## diamond cubic silicon, substitutional gallium dopant
HSE06 hybrid DFT results
remark: a further charge may be stable; not checked against measurements
upper limit of the stable charge-state range: 0.00 e
q_min (lowest stable charge state): -1 e